Simulation summary

Formula; Functional; Remark; Impurity–vacancy binding energy [eV]; Activation barrier for impurity exchange with a neighbouring vacancy [eV]; Relaxation volume per solute atom [Å3]; log10 impurity diffusivity [cm^2/s]
Pb-doped Ag (dilute limit, −0.8 GPa, 800 °C); VASP (PBE); positive pressure is hydrostatic tension; 0.307; 0.301; 10.4; -7.931